Simulation summary

WN₂ [R3̄m, rhombohedral] / HSE03 / elastic Debye temperature: 376.4 K
Hf₂GaC [R3m, rhombohedral] / r2SCAN / elastic Debye temperature: 397.6 K
Ba₄Se₃ [R3̄m, rhombohedral] / r2SCAN / elastic Debye temperature: 149.9 K
BaSn₂Te₃ [P3̄m1, trigonal], 33% unlike-species pairs, P3m1 ordering / PET-OMAD-S (machine-learned potential) / elastic Debye temperature: 185.6 K